crystal; space group; system; method; remark; result
the reactant complex of the gas-phase reaction MoOF4 + Si(OCH3)(OSiH3)3 → MoO(CH3O)F3 + SiF(OSiH3)3; -; "singlet; second reactant: a molecular model of a methoxy group; surface modeled: silica"; r2SCAN-D4//ωB97X-D3(BJ); not checked against measurements; enthalpy at 298 K relative to the separated reactants -74.2 kJ/mol
gaseous WBr4⁺; -; cation of: tungsten tetrabromide; ωB97M-V//ωB97X-D3(BJ); -; ground-state spin multiplicity 2
CuAu-type As₂GaIn; -; v(As)–Hᵢ pair, ordered alloy, lowest-energy configuration for each charge state; HSE06; not checked against measurements; "relaxation volume (charge +2, Fermi level at the valence band top) 9.3 Å³; relaxation volume (charge +2, Fermi level at the conduction band bottom) 42.5 Å³; slope of the formation energy with tensile biaxial strain in the (001) plane (charge +2, Fermi level at the valence band top) -82 meV/%; slope of the formation energy with tensile strain under uniaxial stress along [100] of the tetragonal cell (charge +2, Fermi level at the valence band top, minimum over orientations) -107 meV/%; slope of the formation energy with tensile strain under uniaxial stress along [100] of the tetragonal cell (charge +2, Fermi level at the valence band top, maximum over orientations) 26 meV/%"
gas-phase reaction CH3NHCH2CH2N(CH3)CH3 → CH3N(CH3)CH2CH2NCH2 + H2; -; -; optB88-vdW//PBE0-D3(BJ); not checked against measurements; reaction enthalpy at 298 K 80.7 kJ/mol
BeSe; F-43m; slip by 1/6[11-2] on (111), in the glide set, beside an intrinsic fault, as in twinning; LDA on r2SCAN geometries; not checked against measurements; "unstable stacking fault energy (relaxed only along the normal, relative to the perfect crystal) 1127 mJ/m²; fault energy after the whole slip (relaxed only along the normal, relative to the perfect crystal) 22.1 mJ/m²"
rutile cell of 8 TiO₂ formula units with 2 Ti replaced with Al and 1 O atom removed; -; lowest arrangement found, (101) film at 0% biaxial strain, space group Cm, the ideal rutile cell's axes, single domain at 0 K and fixed strain; PBEsol; "the same calculation in r2SCAN+rVV10 missed its lab check; r2SCAN+rVV10 missed a lab check of how strain shifts anatase's soft mode; undoped rutile TiO2 comes out much too soft"; "polarization induced by 1 MV/cm (normal to the film, in the softer sense) 5.96 μC/cm²; energy density stored at 1 MV/cm (normal to the film, in the softer sense) 2.97 J/cm³"
amorphous 2:1:3 indium-gallium-zinc oxide; -; In atom (bonded to 6 O at 2.11 to 2.52 Å), no defects, quench #1; r2SCAN; "such values missed their lab check, which had only other elements; a learned potential made the glass; the sign means little, as η is near 1"; "quadrupole coupling C_Q of ¹¹⁵In -184 MHz; field-gradient asymmetry η 0.95"
silicon (111) surface with one CH₃ bonded to every outermost atom; -; "surface Si atom (bonded to 3 Si, and to F of the adsorbate; 2.0 Å below the adsorbate-free surface's top heavy atom) beside reacted BF3 (split into CH3BF2 (with CH3 from the slab, with no bond to the surface) and F (on Si)), θ = 0.87 nm⁻²"; HSE06 ΔSCF on r2SCAN+rVV10 geometries; "its lab check passed, but had no case like this; other products may be lower"; "core-level Si 2p3/2 binding energy (from the vacuum level of the adsorbate-free surface, calibrated to one measured line) 104.38 eV; core-level Si 2p3/2 binding-energy shift (relative to the substrate's own line) 1.23 eV"
pristine m-WO₃(001); -; ordered monolayer of the thiol C8H18S (R-SH → RS* + H*, R = octyl, H* on a surface anion); rev-vdW-DF2; "this kind of calculation missed its lab check; at one density or more, protons moved, so the layer isn't quite the equation's product"; packing density with the lowest energy per molecule (out of 1.84 and 3.69) 3.69 molecules/nm²
polar orthorhombic (Pca21) ZrO₂ with Be on 3.12% of the cation sites and compensating vacancies on 1.56% of the O sites; -; zero external stress, random alloy modelled by one Zr₃₁BeO₆₃ SQS; PBEsol; "not checked against measurements; uncertain, as one strain is very soft"; "Hill bulk modulus 186 GPa; Hill shear modulus 84 GPa"
amorphous 1:3:6 indium-gallium-zinc oxide; -; "Ga atom (bonded to 4 O; 3.13 Å from the defect) at interstitial H (charge -1; as H on metal; nearest metals Ga at 1.6 Å, In at 2.4 Å, Zn at 2.9 Å, Ga at 2.9 Å and Ga at 3.0 Å)"; HSE06 on r2SCAN geometries; "such values missed their lab check; a learned potential made the glass; usually not the lowest form at this charge"; quadrupole coupling C_Q of ⁷¹Ga 23.4 MHz
aqueous-phase, H₂PO₄⁻-mediated Si–N hydrolysis of the SiN_x cluster model Si(NH₂)₂(OH)-NHSiH₃; -; explicit solvation by 3 further H2O, 1 mol dm⁻³ etchant, by an associative mechanism; PBE0-D3(BJ)/SMD//B3LYP-D4; "this method missed its lab check; in ωB97M-V/SMD it lies below a neighboring minimum, so is no barrier from that side"; Gibbs energy of the fourth transition state relative to the separated reactants (H transfer, 25 °C) -26.0 kJ/mol
a free-standing (101) film of 6 cation layers cut from tetragonal (P42/nmc) Hf0.5Zr0.5O2; -; indexed on a 3.6 × 3.6 × 5.2 Å cell, Hf and Zr in alternate planes, bare, doped with 2 N for O and 1 O vacancy per 45 Å² cell, dopants in the middle layers; r2SCAN+rVV10; "not checked against measurements; the doped film is only metastable"; "mean number of cations bound to N 4; mean bond length of N 2.180 Å; mean Bader charge of N -1.71 e; shortest distance from N to N 2.75 Å; shortest distance from N to O vacancy 2.27 Å; mean change in the bond vectors far from the dopants 0.13 Å"
amorphous In2O3; -; "O atom (bonded to 4 In; 2.99 Å from the defect) at interstitial H (charge +1; as a hydroxyl; nearest metals In at 2.6 Å, In at 2.6 Å, In at 2.9 Å, In at 3.0 Å and In at 3.2 Å)"; r2SCAN; "not checked against measurements; a learned potential made the glass; without the cell's charged background, about 0.2 eV higher per unit of positive charge; with the core hole its sign may differ"; "initial-state O 1s binding-energy shift (relative to its element's mean in the defect-free film) 0.10 eV; initial-state O 1s binding-energy shift (relative to the same atom without the defect) 0.06 eV"
ZrP2; Pnma; r2SCAN structure, axes b < a < c; PBEsol; -; "product ρλ of resistivity and mean free path (constant mean free path, along a) 38.5 ×10⁻¹⁶ Ω m²; product ρλ of resistivity and mean free path (constant mean free path, along b) 55.1 ×10⁻¹⁶ Ω m²; product ρλ of resistivity and mean free path (constant mean free path, along c) 96.1 ×10⁻¹⁶ Ω m²; product ρλ of resistivity and mean free path (constant mean free path, from the conductivity's mean over directions) 55.0 ×10⁻¹⁶ Ω m²"
Si–O bond scission by H₃PO₄ in water for the SiH₂(OSiH₃)–OSiH₃ cluster model of hydrogen silsesquioxane (HSQ); -; explicit solvation by 3 further H2O, 1 mol dm⁻³ etchant, by an associative mechanism; ωB97M-V/C-PCM//B3LYP-D4; this method missed its lab check; "Gibbs energy of the reactant complex relative to the separated reactants (25 °C) 30.0 kJ/mol; Gibbs energy of the first transition state relative to the separated reactants (Si-O forms, 25 °C) 76.7 kJ/mol; Gibbs energy of the first intermediate relative to the separated reactants (adduct, 25 °C) 71.7 kJ/mol; Gibbs energy of the second transition state relative to the separated reactants (H transfer, 25 °C) 77.7 kJ/mol; Gibbs energy of the second intermediate relative to the separated reactants (adduct, 25 °C) 61.5 kJ/mol; Gibbs energy of the product complex relative to the separated reactants (25 °C) 46.1 kJ/mol"
W(110) (clean surface); -; "Hf(NO3)4 adsorbed on a full inhibitor layer of acetic acid (bound by AcOH → C2H3O2* + ½ H2; 7.4 per nm²), less one molecule per cell,, in-plane cell area 1.48 nm²"; transition-state theory on r2SCAN+rVV10; "not checked against measurements; the adsorbed precursor is ionized, so this holds only at about one per cell; with estimated vibrations"; "Arrhenius activation energy of molecular desorption (250 °C) 0.96 eV; log10 of the prefactor of molecular desorption in s⁻¹ (250 °C) 17.7; log10 of the rate constant of molecular desorption in s⁻¹ (150 °C) 6.2; log10 of the rate constant of molecular desorption in s⁻¹ (250 °C) 8.4; log10 of the rate constant of molecular desorption in s⁻¹ (350 °C) 9.9"
amorphous ZrO₂ sandwiched between TiN(001) electrodes; -; "O atom (bonded to 1 Ti at 2.07 Å and 3 Zr at 2.11 to 2.16 Å; 2.0 Å into the amorphous ZrO2 from the electrode's outer plane) in a stack"; LAK ΔSCF on r2SCAN geometries; "atoms' shifts narrowly missed their lab check; one small model of the interface; the stack has a lower, rebuilt form; the oxide's binding energies are probably too high"; core-level O 1s binding energy (from the Fermi level, calibrated to one measured line) 531.05 eV
gas-phase silylation RuCp2 + SiH4 → Ru(SiH3)Cp + CpH; -; -; r2SCAN-D4//ωB97X-D3(BJ); not checked against measurements; reaction enthalpy at 298 K 324.2 kJ/mol
zincblende GeSi; F4̄3m, no. 216; point defect Siᵢ, ordered alloy, lowest-energy configuration for each charge state; HSE06; not checked against measurements; "transition level above valence band (+2/0) 0.38 eV; pressure coefficient of the transition level's height above the valence band (+2/0) -4 meV/GPa; pressure coefficient of the transition level's depth below the conduction band (+2/0) -13 meV/GPa"
hydroxylated (1̄11) surface of monoclinic HfO₂ with 2.3 terminal and 2.3 bridging OH groups per nm²; -; "S atom (in C2H5S; bonded to C, and to 2 Hf of the surface) of the adsorbed product of the step OH* + EtSH → SEt* + H2O, θ = 0.76 nm⁻²"; r2SCAN on r2SCAN+rVV10 geometries; the product may have lower forms; "Bader charge of S (ground state) -0.62 e; Bader charge of S (with the core hole, counting its charge) -0.35 e; adsorbate's gain of Bader electrons with the core hole (which overstates the charge transfer) 0.34"
hydroxylated α-Al2O3(0001), with 15.3 bridging OH per nm²; -; "band of the bend of OH bonded to two Al (mixed with the bend of OH bonded to two Al and Hf; the lower in wavenumber of 2 such; one mode per cell) at the reacting site after the step O-H* + HfCl4 → O-HfCl3* + HCl, 1.4 nm² cell"; rev-vdW-DF2; "not checked against measurements; the product may have lower forms"; infrared intensity (per cell, field normal to the surface) 15 km/mol
reaction CuCl* → Cu* + Cl* on Al-terminated θ-CuAl2(001) precovered with 21.9 Cu per nm²; -; slab cell with a surface area of 1.46 nm²; RPBE//rev-vdW-DF2; "the layer has a lower arrangement that the search missed; the surface itself rearranges; the layer rearranges into a lower form than its reference; the layer is metastable; no saddle was found on the path; a reactant or product has no intact minimum"; energy of the proposed path's top relative to the gas-phase reactant -2.06 eV
tetragonal (P4mm) PbTiO₃(001) sandwiched between short-circuited Pt(001) electrodes; -; PbO-terminated film of 17 cation planes under -3% biaxial strain, fcc Pt electrodes coherently strained to the film, sharp interfaces, monodomain; PBEsol with a finer k-mesh on r2SCAN+rVV10 geometries; "the same calculation in r2SCAN+rVV10 missed its lab check; a band edge may be pinned at the Fermi level; includes any change in the interface's bonding"; change in the electron barrier on polarization switching (pointing away from the electrode minus toward it) 0.76 eV
gas-phase reaction Al(CH3)2Cl → Al(CH2)Cl + CH4; -; -; optB88-vdW//PBE0-D3(BJ); the same calculation in ωB97M-V missed its lab check on main-group barriers; activation enthalpy at 298 K (one step) 309.0 kJ/mol
gaseous ZrCl(NH2)3; -; name: triamidochlorozirconium; ωB97M-V without VV10//ωB97X-D3(BJ); not checked against measurements; mean static electronic polarizability 12.7 Å³
zinc oxide; -; point defect Nᵢ, total spin moment of 1 μB in the +2 charge state and 2 μB in the +1 charge state, with a metastable structure in the +2 charge state; HISS + one-dimensional multiphonon theory with HSE06 coupling; "one charge is never the lowest (negative U); other routes probably dominate; such values missed their lab check badly, and real capture can be far faster"; direct multiphonon capture cross-section at 300 K (hole capture at charge +1) 5.2e-24 cm²
cuprite copper(I) oxide; -; point defect Fᵢ; DD-RSH-CAM; this charge state isn't settled; "distance from the F atom to its nearest neighbour, Cu (charge 0) 1.86 Å; distance from the F atom to its nearest neighbour, Cu (charge -1) 2.07 Å"
hexagonal wurtzite GaN(0001) slab between the N-terminated (111) surfaces of two TaN electrodes shorted together; -; 8 cation layers, mismatch taken up by straining the rock-salt TaN, abrupt interfaces, no domain walls; r2SCAN+rVV10; not checked against measurements; mean out-of-plane polar cation-anion offset in the bulk 0.64 Å
thermal ALD of Ir on Ir(111) from Ir(EtCp)(cod), then HI, then H2; -; doses: 10 Pa for 2 s then 100 Pa for 10 s then 100 Pa for 10 s, with 5 s purges, cod: 1,5-cyclooctadiene; a mean-field microkinetic model on optB88-vdW//rev-vdW-DF2 (worse than guessing on published processes); "this model missed its lab check; the model has no sink for the precursor's carbon, so any that stays limits growth; no growth of Ir, with solid C favoured; that may be false, as this functional puts deposition too far uphill"; net Ir growth per cycle (200 °C) 0.00 atoms/nm²
adsorbate layer of OH on Al₃Ta(110) with Al termination; -; slab cell with a surface area of 1.4 nm²; r2SCAN+rVV10//rev-vdW-DF2; "not checked against measurements; the surface itself rearranges; at best metastable in rev-vdW-DF2"; mean formation energy per adsorbate (20.1 per nm², against H2O(g) and H2(g)) -1.25 eV
clean GaAs(001)-β2(2×4); -; neutral Sb atom on As's site, 2.55 nm² cell; r2SCAN+rVV10; this method missed its lab check; "segregation energy from the seventh atomic layer to the top atomic layer (negative if favourable) -0.51 eV; segregation energy from the seventh atomic layer to the third atomic layer (a fourfold site) (negative if favourable) -0.32 eV; segregation energy from the seventh atomic layer to the third atomic layer (a threefold site next to one anion) (negative if favourable) -0.57 eV; segregation energy from the seventh atomic layer to the fifth atomic layer (negative if favourable) -0.15 eV"